First-principles data

GGA-PBE predicts that purple plague (AuAl2) has a DOS near E_F (about ±0.4 eV) of 0.310 states/eV per atom.
GGA-PBE gives pyrite-type AuSb2 (at p = 4 GPa) a DOS near E_F (about ±0.4 eV) of 0.407 states/eV per atom.
r²SCAN gives TaW (space group No. 129) (2:2 superlattice) a DOS near E_F (about ±0.4 eV) of 0.626 states/eV per atom, a direction-averaged ω_p of 7.450 eV, a Drude ħω_p (ab-plane component) of 7.614 eV, a ħω_p,c of 7.112 eV, a direction-averaged resistivity scaling figure of merit (ρ_0λ) of 7.280 10⁻¹⁶ Ω m² and a basal-plane ρλ of 6.979 10⁻¹⁶ Ω m².
GGA-PBEsol gives V (space group No. 229) a DOS near E_F (about ±0.4 eV) of 1.632 states/eV per atom.
MS2 gives Nb2VB6 (space group No. 166) a DOS near E_F (about ±0.4 eV) of 0.388 states/eV per atom.
LDA gives TaV (space group Pm-3m) a DOS near E_F (about ±0.4 eV) of 1.477 states/eV per atom and a ΔH_mix from the Im-3m end members V and Ta of 23.43 meV per atom.
LDA predicts that CoRuAl2 (space group No. 123) (1:1 superlattice) has a DOS near E_F (about ±0.4 eV) of 0.563 states/eV per atom, a direction-averaged ω_p of 5.225 eV, a Drude ħω_p (ab-plane component) of 5.415 eV, a ħω_p,c of 4.822 eV, a direction-averaged resistivity scaling figure of merit (ρ_0λ) of 9.710 10⁻¹⁶ Ω m² and a basal-plane ρλ of 9.448 10⁻¹⁶ Ω m².
rev-vdW-DF2 predicts that LaPbTe2 (space group P4/mmm) has a DOS near E_F (about ±0.4 eV) of 0.554 states/eV per atom and an alloy formation enthalpy from the Fm-3m parent compounds LaTe and PbTe of 45.01 meV per atom.
r²SCAN predicts that L10 PdPt (space group P4/mmm) has a DOS near E_F (about ±0.4 eV) of 1.434 states/eV per atom.
r²SCAN gives ZrTaC2 (space group No. 123) (1:1 superlattice) a DOS near E_F (about ±0.4 eV) of 0.262 states/eV per atom, a direction-averaged ω_p of 6.486 eV, a Drude ħω_p (ab-plane component) of 6.345 eV, a ħω_p,c of 6.761 eV, a direction-averaged resistivity scaling figure of merit (ρ_0λ) of 10.02 10⁻¹⁶ Ω m² and a basal-plane ρλ of 10.46 10⁻¹⁶ Ω m².
TPSS gives AgIr3 (space group Pm-3m) a DOS near E_F (about ±0.4 eV) of 1.428 states/eV per atom and a ΔH_mix from the Fm-3m end members Ir and Ag of 462.8 meV per atom.
rSCAN predicts that face-centered cubic Rh has a DOS near E_F (about ±0.4 eV) of 1.306 states/eV per atom.
WC predicts that LaHg (space group No. 166) has a DOS near E_F (about ±0.4 eV) of 1.167 states/eV per atom.
GGA-PBE predicts that pyrite-type NiAs2 (space group No. 205) has a DOS near E_F (about ±0.4 eV) of 0.286 states/eV per atom.
WC predicts that KLi3 (space group No. 225) has a DOS near E_F (about ±0.4 eV) of 0.579 states/eV per atom.
RPBE predicts that Sn2SiO4 (space group No. 227) (remark: doubtful) has a DOS near E_F (about ±0.4 eV) of 0.173 states/eV per atom.